monoclinic ZrO2 [P21/c], N on O's site next to Sc on Zr's site, charge +1, spin 1/2, on the O site with 3 Zr at a mean 2.09 Å, about C1 symmetry, nucleus: Zr with 7 O at 2.08 to 2.28 Å, 3.14 Å from the atom with the most spin
functional: HSE06 hybrid DFT
e²qQ/h (⁹¹Zr): -44.6 MHz
η: 0.25
net spin within the atom's Voronoi cell: 0.007 electrons
local s-channel spin population (PAW-sphere projection): 0.002 electrons
PAW-sphere p spin population of the atom: 0.001 electrons
atomic d spin population ρd (PAW sphere): 0.004 electrons

4H-SiC, complex of a F interstitial defect and Si-site Ti, 4H polytype, charge 0, spin 1/2, on the quasi-cubic site of Si, about Cs symmetry, nucleus: Ti with 1 F at 1.87 Å, 4 C at 1.99 to 2.20 Å and 3 Si at 2.53 to 2.58 Å, part of the defect and with the most spin
functional: DD-PBE0 on HSE06 geometries
remark: not checked against measurements; this charge is never the stable one
nuclear quadrupole coupling constant CQ of ⁴⁷Ti: -21.3 MHz

surface site with coordination number 5 on α-AlF3(01-12), reaction Al* + 3 F* + 2 iPrOH(g) → Al vacancy + AlF(OiPr)2(g) + 2 HF(g) at a top Al atom (originally bonded to 5 F), surface unit cell of 1.92 nm²
functional: HSE06-D3(BJ)//r2SCAN+rVV10
remark: r2SCAN+rVV10 missed its lab check on which materials etch
net reaction energy per atom removed: 6.12 eV

gaseous IF3, name: iodine trifluoride
functional: G0W0@ωB97X-D3(BJ)//ωB97X-D3(BJ)
binding energy of occupied level 7, counted from the highest, with levels of like energy grouped: 17.2 eV
binding energy of occupied level 8, counted from the highest, with levels of like energy grouped: 18.1 eV

SiH2Cl2 adsorbed on Si-terminated NiSi2(111) precovered with 8.7 Cl per nm², 1.15 nm² cell
functional: r2SCAN+rVV10//rev-vdW-DF2
remark: the same calculation in rev-vdW-DF2 missed its lab check on clean surfaces; the surface itself rearranges
adsorption energy E_ads (negative = bound): -0.25 eV
ΔΔE_ads vs. clean surface (positive = weaker binding): 0.11 eV

single platinum atom on the (0001) face of zinc
functional: RPBE
remark: the same calculation in r2SCAN+rVV10 missed its lab check on metal adatoms; the adatom is metastable, as it's lower once it enters or rearranges the surface
adatom adsorption energy, E_ads = E(slab+atom) − E(slab) − E(atom): -4.147 eV

hydrolytic Si–N scission mediated by aqueous H3PO4 in a Si(NHSiH3)(OH)2-NHSiH3 cluster representing silicon nitride, microsolvated by 3 extra waters, 1 mol/L etchant, associative route
functional: ωB97M-V/C-PCM//B3LYP-D4
remark: this method missed its lab check; another of the molecules may react from a side branch more easily; ωB97M-V's Si-N barriers are far below those from measured etch rates
Gibbs free energy barrier at 25 °C (largest rise from the reactants or any preceding minimum): 55.9 kJ/mol

Mn at the Σ7 (321)[-111] symmetric tilt grain boundary in fcc Cu, substituting for Cu, 1.05 solute atoms per nm²
functional: LDA + Landauer transport
remark: the same calculation in r2SCAN missed its lab check on pure metals' clean boundaries; the functionals differ widely on the added resistance; what a magnetic solute adds depends strongly on the functional; may not be converged
AR_↑: 0.310 fΩ m²
AR_↓: 0.413 fΩ m²

cluster of 4 Ru atoms on the clean rutile TiO2(110) surface, most stable configuration found, no reaction with the surface
functional: r2SCAN+rVV10
remark: this method missed its lab check; the intact adatom is only metastable; depends on the slab's thickness
Eb/n relative to isolated adatoms (positive = attractive): 1.48 eV
detachment energy of one atom to an isolated adatom: 2.10 eV

amorphous indium-zinc oxide (2:1 In:Zn), In atom (bonded to 6 O; 3.29 Å from the defect) at interstitial H (charge -1; as H on metal; nearest metals Zn at 1.7 Å, In at 2.0 Å, Zn at 2.5 Å, In at 3.1 Å and In at 3.3 Å)
functional: HSE06 on r2SCAN geometries
remark: such values missed their lab check, which had only other elements; a learned potential made the glass; usually not the lowest form at this charge; includes a lasting rearrangement of the glass
¹¹⁵In NMR quadrupolar coupling parameter C_Q: -348 MHz

near-interfacial V_O defect containing 2 added F atoms, a-HfO2 on a-Al2O3, in the amorphous Al2O3, 0.1 Å away from interface 1
functional: HISS
remark: one site in one model; a metastable level in HSE06; includes a wider rearrangement of the stack; its depth differs with its charge; the same calculation in HSE06 missed its lab check
+1/0 CTL referenced to the VBM of amorphous HfO2: 1.64 eV

InAl7N8 (indium aluminum nitride) [#8], In-site Sr, ordered alloy
functional: HSE06 hybrid DFT
remark: the host's gap may be too narrow; not checked against measurements
E(+/0) - E_VBM: 0.74 eV
donor ionization energy (+/0): 3.80 eV
acceptor ionization energy (0/-): 1.48 eV
E_CBM - E(0/-): 3.06 eV